Simulation summary

amorphous HfO2–TeO2 (92 mol% HfO2, 8 mol% TeO2) by r²SCAN with HSE06's shift (remark: a learned potential made the glass) → calculated Tauc optical gap 4.49 eV, refractive index at 633 nm 2.110
amorphous (ZrO2)0.634(SiO2)0.273(Nb2O5)0.093 by r²SCAN+rVV10 (remark: a learned potential made the glass) → density ρ 4.620 g/cm3, Young's modulus 107 GPa, average cation CN 5.74, mean bond length ⟨d⟩ 2.018 Å, formation energy per atom -3.32 eV per atom
amorphous (ZnO)0.73(GeO2)0.27 by r²SCAN (remark: a learned potential made the glass) → εs 11.6
amorphous Hf0.82Zr0.1La0.08O0.94N0.68 by r²SCAN with HSE06's shift (remark: a learned potential made the glass) → calculated Tauc optical gap 3.37 eV, refractive index at 633 nm 2.423
amorphous (ZnO)0.58(In2O3)0.136(Ga2O3)0.099(SnO2)0.185 by r²SCAN with HSE06's shift (remark: a learned potential made the glass) → refractive index at 633 nm 2.065
amorphous SiO2–Li2O (94.7 mol% SiO2, 5.3 mol% Li2O) by r²SCAN+rVV10 (remark: a learned potential made the glass) → density ρ 2.285 g/cm3, Young's modulus 66.4 GPa, average cation CN 3.96, mean bond length ⟨d⟩ 1.652 Å, formation energy per atom -2.95 eV per atom
amorphous Ga45Al27Zn18Si10 oxide by r²SCAN with HSE06's shift (remark: a learned potential made the glass) → refractive index at 633 nm 1.785
amorphous Sn5Ge38Se57 (at.%) by r²SCAN+rVV10 (remark: a learned potential made the glass) → density ρ 4.687 g/cm3, Young's modulus 23.2 GPa, mean coordination number 2.81, mean bond length ⟨d⟩ 2.473 Å, formation energy per atom -0.189 eV per atom
amorphous Nb53Al47 oxide by r²SCAN+rVV10 (remark: a learned potential made the glass) → density ρ 4.046 g/cm3, Young's modulus 101 GPa, average cation CN 5.16, mean bond length ⟨d⟩ 1.900 Å, formation energy per atom -2.99 eV per atom
amorphous Al0.52B0.48O1.02N0.32 by r²SCAN+rVV10 (remark: a learned potential made the glass) → density ρ 2.661 g/cm3, Young's modulus 122 GPa, average cation CN 3.79, mean bond length ⟨d⟩ 1.669 Å, formation energy per atom -2.42 eV per atom
amorphous Ge18Sb15Te51Se16 (at.%) by r²SCAN with HSE06's shift (remark: a learned potential made the glass) → refractive index at 1550 nm 4.093
amorphous Ga2O3–ZnO (83.5 mol% Ga2O3, 16.5 mol% ZnO) by r²SCAN+rVV10 (remark: a learned potential made the glass) → density ρ 5.347 g/cm3, Young's modulus 119 GPa, average cation CN 4.69, mean bond length ⟨d⟩ 1.907 Å, formation energy per atom -1.97 eV per atom
amorphous Si34Ti7Te59 oxide by r²SCAN (remark: a learned potential made the glass) → εs 13.3
amorphous (SnO2)0.802(Ga2O3)0.198 by r²SCAN with HSE06's shift (remark: a learned potential made the glass) → calculated Tauc optical gap 2.41 eV, refractive index at 633 nm 2.020
amorphous Si0.69Mg0.31O0.46N0.82 by r²SCAN+rVV10 (remark: a learned potential made the glass) → density ρ 2.904 g/cm3, Young's modulus 174 GPa, average cation CN 4.21, mean bond length ⟨d⟩ 1.851 Å, formation energy per atom -1.75 eV per atom
amorphous SiO2–Li2O (87 mol% SiO2, 13 mol% Li2O) by r²SCAN+rVV10 (remark: a learned potential made the glass) → density ρ 2.302 g/cm3, Young's modulus 70.9 GPa, average cation CN 3.92, mean bond length ⟨d⟩ 1.705 Å, formation energy per atom -2.89 eV per atom
amorphous (Al2O3)0.254(HfO2)0.507(Ta2O5)0.239 by r²SCAN with HSE06's shift (remark: a learned potential made the glass) → calculated Tauc optical gap 4.92 eV, refractive index at 633 nm 1.965
amorphous (Ga2O3)0.351(SnO2)0.392(SiO2)0.257 by r²SCAN+rVV10 (remark: a learned potential made the glass) → density ρ 5.009 g/cm3, Young's modulus 107 GPa, average cation CN 4.83, mean bond length ⟨d⟩ 1.911 Å, formation energy per atom -2.08 eV per atom
amorphous Sb24As22Ge17S37 by r²SCAN+rVV10 (remark: a learned potential made the glass) → density ρ 4.311 g/cm3, Young's modulus 27.1 GPa, mean coordination number 2.82, mean bond length ⟨d⟩ 2.481 Å, formation energy per atom -0.0860 eV per atom
amorphous Si33La28Al22Sr17 oxide by r²SCAN (remark: a learned potential made the glass) → εs 11.2
amorphous Ge38As14Se48 (at.%) by r²SCAN (remark: a learned potential made the glass) → εs 15.6
amorphous Si0.91Mg0.09O1.23N0.45 by r²SCAN (remark: a learned potential made the glass) → εs 5.80
amorphous Zn48Mg30In12Ga10 oxide by r²SCAN (remark: a learned potential made the glass) → εs 11.7
amorphous (HfO2)0.59(BaO)0.28(GeO2)0.13 by r²SCAN with HSE06's shift (remark: a learned potential made the glass) → calculated Tauc optical gap 5.43 eV, refractive index at 633 nm 1.927